With DFT (PBE), we obtain for AgCuNiSn (space group Pmm2) (+3% [001] uniaxial strain) a lattice constant a of 4.415 Å, a lattice constant b of 5.427 Å, a lattice constant c of 5.266 Å, a density of 9.180 g/cm³, a mean distance to the nearest neighbour of 2.680 Å and a shortest distance from Cu to its first shell of neighbours of 2.687 Å.
Calculations on VRuSi (space group P$\bar{6}$2m) with PET-OMat-S (machine-learned potential) yield a bulk modulus of 205 GPa.